| formula | symmetry | case | method | remark | result |
|---|---|---|---|---|---|
| β-tellurium trioxide | - | substitutional Ti on the Te site, 1 out of 8 | DFT (LDA) | - | M_tot per cell 2 Bohr magnetons; largest on-site spin moment 0.126 Bohr magnetons |
| CeIrAlH₂ | P6₃/mmc, No. 194 | neutral Ce-on-Al antisite defect, supercell of 30 atoms | HSE03 | doubtful | M_tot per cell 7.837 Bohr magnetons |
| LiCa₂NTe | P4/mmm, No. 123 | substitutional Co on the Li site, 1 out of 6 | PBEsol+SOC | - | M_tot per cell 2.081 Bohr magnetons; largest on-site spin moment 1.724 Bohr magnetons; largest single-atom μ_orb (magnitude) 0.051 Bohr magnetons |
| rhombohedral double perovskite Ba₂BiTaO₆ | - | substitutional Ge on the Ta site, 1 out of 4 | r2SCAN+D3(BJ) | doubtful | M_tot per cell 1 Bohr magnetons |
| MgGa2SnN4 | I-42m | In substituting for Sn, 1 in 4 | DFT-PBEsol | doubtful | M_tot per cell 0.355 Bohr magnetons; largest on-site spin moment 0.060 Bohr magnetons |
| CsNaCuP | P2₁/m, No. 11 | substitutional Si on the P site, 1 out of 8 | r2SCAN+rVV10 | - | M_tot per cell 1 Bohr magnetons; largest on-site spin moment 0.165 Bohr magnetons |
| CdZn₅Se₆ | C222, No. 21 | substitutional Fe on the Zn site (site 1 of 3), 1 out of 10 | PBEsol+SOC | - | M_tot per cell 3.996 Bohr magnetons; largest on-site spin moment 3.253 Bohr magnetons; largest single-atom μ_orb (magnitude) 0.137 Bohr magnetons |
| K₃Ir₂O₆ | R-3, No. 148 | neutral vacant Ir site (site 1 of 3), supercell of 44 atoms | DFT-PBEsol | - | M_tot per cell 3 Bohr magnetons |